Calculated properties

Formula & Symmetry & Method & Remark & Total magnetic moment per atom [μB/atom] \\
\hline
ordered Cs$_{0.5}$Li$_{0.5}$N$_{3}$ & P4/m & r2SCAN & - & 0.00 \\
Ca$_{2}$MnO$_{6}$W & P2$_{1}$/c & HSE06 & - & 0.00 \\
BaNi3As3 & Pm-3n & PBE & - & 0.00 \\
Co$_{4}$FeGe$_{3}$ & Im$\bar{3}$m & r2SCAN & - & 1.00 \\
Mn$_{5}$Ni$_{6}$P$_{6}$ & I4/mmm & r2SCAN+rVV10 & - & 0.23 \\
Fe$_{2}$MnN$_{4}$Si & P222$_{1}$ & r2SCAN & - & 0.00 \\
IrOsO4 & I41md & r2SCAN & the magnetic order is undecided & 0.00 \\
RbSbBr6 & F-43m & r2SCAN+rVV10 & - & 0.00 \\
Ni$_{4}$OsReTa$_{4}$ & P4/mmm & PBE & - & 0.00 \\
HfLaO$_{6}$Sb & P6$_{3}$22 & r2SCAN & - & 0.00 \\
LiMg2InTe4 & Pmn21 & r2SCAN+rVV10 & - & 0.00 \\
TbNiAs & P63/mmc & PBE & 4f moments left out & 0.00 \\
Mn3GaN & P4/mmm & r2SCAN & - & 0.00 \\
Br$_{4}$CaKRb & Imma & r2SCAN & - & 0.00 \\
FeTe$_{4}$Zn$_{3}$ & P$\bar{4}$m2 & r2SCAN & - & 0.00 \\
MgSe$_{3}$Si & P4$_{2}$/mnm & r2SCAN+rVV10 & - & 0.00 \\